Calculated properties

monoclinic (P21/c) HfO2 with Ho on 18.8% of the cation sites and compensating vacancies on 4.69% of the O sites, stress-free, one quasi-random Hf26Ho6O61 cell by DFT (r2SCAN) => mean static k value at fixed strain 17.1, lowest principal static dielectric constant at constant strain 15.2, intermediate principal value of the clamped static dielectric tensor 17.5, largest eigenvalue of the static dielectric tensor at fixed strain 18.5
bare (0001)-oriented slab of hexagonal La₂O₃, O atom (bonded to H and C, and to 2 La of the surface) of intact adsorbed HCOOH, at a coverage of 0.83/nm² by r²SCAN ΔSCF on r²SCAN+rVV10 geometries (remark: not checked against measurements; at best metastable, as a reacted form is lower; a bond of the surface opens) => initial-state O 1s core-level shift vs. O bonded to H and C in gas-phase HCOOH -1.43 eV